{"formula": "amorphous InGaZnO₄ with a low mass density of 4.75 g cm⁻³", "case": "Ga atom (bonded to 4 O; 3.85 Å from the defect) at an O vacancy holding one H (charge +1; as H on metal; the missing O was bonded to 2 In and 1 Ga; nearest metals Ga at 1.8 Å, In at 2.3 Å, In at 2.4 Å, Ga at 3.3 Å and Zn at 3.4 Å)", "xc": "HSE06 on r2SCAN geometries", "remark": "such values missed their lab check; a learned potential made the glass", "quadrupole coupling C_Q of ⁷¹Ga [MHz]": 25.0}